| compound | space group | theory | volume [Å3/atom] |
|---|---|---|---|
| LiCu3O2 | P2 | MACE-MPA-0+D3(BJ) (machine-learned potential) | 13 |